neighbouring Nb_Mo + O_Te defect pair in a free-standing 2H-MoTe$_{2}$ monolayer | HSE (remark: a lower bound, as the guest's own compounds aren't counted; not checked against measurements) | formation energy of the neutral defect in the Mo-rich limit, with Nb and O chemical potentials taken from bcc Nb and gaseous O$_{2}$: -2.94 eV | formation energy of the neutral defect in the Te-rich limit, with Nb and O chemical potentials taken from bcc Nb and gaseous O$_{2}$: -3.44 eV
Fe_Mo with an adjacent Se vacancy in freestanding single-layer 2H-MoSe$_{2}$ | rev-vdW-DF2 (remark: its spin or shape changed in this method; a lower bound, as the guest's own compounds aren't counted; not checked against measurements) | E$_{f}$ (q = 0, Mo-rich, μ_Fe = μ(bcc Fe)): 3.25 eV | E$_{f}$ (q = 0, Se-rich, μ_Fe = μ(bcc Fe)): 2.33 eV
neighbouring Co_Mo + O_S defect pair in a free-standing 2H-MoS$_{2}$ monolayer | rev-vdW-DF2 (remark: not checked against measurements) | formation energy when neutral (from hcp Co, O2 gas, bcc Mo and α-S): 2.33 eV
Cl adatom at the Se surface of suspended single-layer Janus 2H-WSSe | r2SCAN+rVV10 (remark: not checked against measurements) | neutral defect formation energy referenced to Cl$_{2}$ gas: 0.36 eV
adsorbed Ti atom on free-standing monolayer 2H-WS$_{2}$ under 2% biaxial compressive strain | r2SCAN+rVV10 (remark: the same atoms are lower as another defect; not checked against measurements) | neutral-defect formation energy with μ_Ti from hcp Ti: 3.03 eV